According to HISS, interstitial O₂ in a-InGaZnO₄ (averaged over void-adjacent sites) (remark: a learned potential made the glass; not checked against measurements; it may sooner change its charge at most sites; a lower hop is often missed; one hop doesn't show how mobile it is; the sites that gave a value needn't be typical) has a lowest single-hop barrier (charge 0, O2 moves to another place) of 1.97 eV.

According to r2SCAN, an O atom (bonded to 2 Ga and 1 Zn; 2.85 Å from the defect) at an O vacancy holding one H (charge -1; as H on metal; the missing O was bonded to 3 Ga; nearest metals Ga at 1.7 Å, Ga at 1.8 Å, Ga at 2.2 Å, Zn at 2.9 Å and Ga at 3.1 Å) in Ga-Zn-O in the amorphous phase (Ga:Zn at. ratio 2:1) (remark: such values missed their lab check; a learned potential made the glass; metals trap two of the electrons; the sign means little, as η is near 1) has a quadrupole coupling C_Q of ¹⁷O of 4.28 MHz and a field-gradient asymmetry η of 0.92.

At the r2SCAN ΔSCF on r2SCAN+rVV10 geometries level, an O atom (bonded to C and Al, and to Mg of the surface) of intact adsorbed AlMe2(OiPr) on clean (100)-oriented MgO surface (0.71 nm⁻² coverage) (remark: not checked against measurements) shows a core-level O 1s binding-energy shift (relative to O bonded to C and Al in gaseous AlMe2(OiPr)) of -1.15 eV, an initial-state part of the O 1s shift (relative to O bonded to C and Al in gaseous AlMe2(OiPr)) of -0.40 eV and a final-state (screening) part of the O 1s shift (relative to O bonded to C and Al in gaseous AlMe2(OiPr)) of -0.75 eV.

According to HSE06 ΔSCF on r2SCAN+rVV10 geometries, a surface O atom (bonded to H and 2 Hf, and to Zr of the adsorbate; level with the adsorbate-free surface's top heavy atom) beside the adsorbed product of the step O-H* + ZrCp(NMe2)3 → O-Zr(C5H5)(NMe2)2* + HNMe2 on OH-terminated m-HfO₂(001) (7.6 bridging OH nm⁻²) (0.95 nm⁻² coverage) (remark: its lab check passed, but had no case like this; the product may have lower forms) has a core-level O 1s binding energy (from the vacuum level of the adsorbate-free surface, calibrated to one measured line) of 537.27 eV and a core-level O 1s binding-energy shift (relative to the substrate's own line) of 1.96 eV.